Simulation summary

crystal  space group  case  method  E_vac − E_VBM [eV]
ZrSn2S6  C2/m  nanosheet, 1 layer  rev-vdW-DF2  6.78